Simulation summary

Task: estimate the r2SCAN result for the lanthanum copper aluminum germanide LaCuAlGe<sub>2</sub> (I-4m2, no. 119).
Answer: EFG V<sub>zz</sub> (La) 4.56 ×10²¹ V/m², electric field gradient asymmetry η at the lanthanum nucleus 0.00, La quadrupolar coupling constant C<sub>Q</sub> (absolute value) 22.7 MHz, position of the highest-frequency peak in the lanthanum NQR spectrum 4.87 MHz, EFG V<sub>zz</sub> (Cu) -1.23 ×10²¹ V/m² and electric field gradient asymmetry η at the copper nucleus 0.00

Task: estimate the r2SCAN result for the tantalum niobium nickel phosphide TaNbNiP (P2<sub>1</sub>/m, no. 11).
Answer: EFG V<sub>zz</sub> (P) 0.65 ×10²¹ V/m² and electric field gradient asymmetry η at the phosphorus nucleus 0.76